interstitial H in a-InGaZnO4 at a reduced density of 4.75 g/cm³, 168-atom sample no. 4 by HISS (remark: a learned potential made the glass; not checked against measurements) → +1/-1 charge-state transition level measured downward from the CBM (each charge at its preferred site, non-hydride configurations excluded at -1) -0.15 eV, (+1/-1) charge transition level below the conduction band minimum, between the most stable site of each charge state -0.01 eV